Simulation summary

K2Rh2SeS3 [Cm] by GGA-PBEsol → hole conductivity effective mass (directional harmonic mean) 1.269 m_e, Voigt–Reuss–Hill shear modulus 35.23 GPa, aggregate Young's modulus Y (VRH) 90.08 GPa, maximum phonon frequency at Γ (simulation cell) 322.8 cm-1, mixing enthalpy with respect to P-3m1 KRhSe$_2$ and P-3m1 KRhS$_2$ 8.096 meV atom⁻¹, Hill-averaged Poisson ratio 0.279
Cs$_2$InBr$_4$Cl [I4mm] by r2SCAN meta-GGA (remark: doubtful) → hole conductivity effective mass (directional harmonic mean) 1.597 m_e
Al3AsSb2 [P63mc] by r2SCAN meta-GGA → hole conductivity effective mass (directional harmonic mean) 0.258 m_e
BaAgCuS$_2$ [Cmme] by r2SCAN+SOC → hole conductivity effective mass (directional harmonic mean) 0.694 m_e
Y4TeSSe4 [Cm] by DFT-LDA → hole conductivity effective mass (directional harmonic mean) 0.469 m_e, mixing enthalpy with respect to C2/m Y$_2$SSe$_2$ and C2/m Y$_2$TeSe$_2$ -2.780 meV atom⁻¹
cobalt phosphoselenide (CoPSe) [P2$_1$/c] by r2SCAN+rVV10 (remark: doubtful: the gap is so narrow that the bands may be inverted) → hole conductivity effective mass (directional harmonic mean) 0.351 m_e
Mo2S2SeTe [Cm], sheet, 2 layers by DFT-LDA → hole conductivity effective mass (directional harmonic mean) 2.059 m_e
arsenic triselenide (As$_2$Se$_3$) [P-3m1], sheet, number of layers: 2 by rVV10 → hole conductivity effective mass (directional harmonic mean) 0.342 m_e
Fr2PdH6 [Fm-3m] by GGA-PBEsol → hole conductivity effective mass (directional harmonic mean) 1.500 m_e, Voigt–Reuss–Hill shear modulus 5.11 GPa, aggregate Young's modulus Y (VRH) 13.58 GPa, stiffness matrix element C11 20.00 GPa, stiffness matrix element C12 9.62 GPa
Pb$_2$HfZr$_5$O$_{14}$ [Pm] by r2SCAN meta-GGA → hole conductivity effective mass (directional harmonic mean) 2.260 m_e, mixing enthalpy with respect to P21/m PbZr$_3$O$_7$ and P21/m PbHf$_3$O$_7$ 0.835 meV atom⁻¹
2H-MoSSe [P63mc], sheet, 1 layer by r2SCAN+D3(BJ) (remark: doubtful) → hole conductivity effective mass (directional harmonic mean) 3.878 m_e
Y$_2$In$_4$O$_9$ [Cm] by GGA-PBEsol → hole conductivity effective mass (directional harmonic mean) 1.431 m_e, mixing enthalpy with respect to C2/m Y$_2$O$_3$ and C2/m In$_2$O$_3$ -4.427 meV atom⁻¹